HSE06 predicts that a vacant In site near the interface of Al₂O₃ with In-terminated InP(001) (6.5 Å into the InP from interface 1, the upper cation-terminated (001) face of InP against Al2O3, at a site bonded to 4 P) (remark: one site in one model; a metastable level; this method missed its lab check) has a vertical charge transition level above the InP VBM (charge -2 → -3) of 1.45 eV, an E_relax after vertical transition (-2 → -3) of 0.43 eV, a vertical charge transition level above the InP VBM (charge -3 → -2) of 0.76 eV, an E_relax after vertical transition (-3 → -2) of 0.26 eV and a ΔQ (-2/-3) of 4.6 amu^½ Å.